[GGA-PBEsol] tetragonal Cd4SnTe5 [I4/mmm]: density of states within about 0.2 eV of the Fermi energy = 0.315 states/eV per atom
[GGA-PBEsol] triclinic CdIn2TeSSe2 [P1] (remark: doubtful): ε(0) = 11.8
[EAM (force field)] tetragonal CuNi2Co [P4/mmm] (remark: doubtful: the cell and its end members may not have kept one structure): enthalpy of mixing ΔH_mix from the Pm-3m end members Ni3Co and Cu3Co = 12.14 meV/atom
[r2SCAN meta-GGA] AlB2-type ScZn2: atomic volume = 17.1 A^3/atom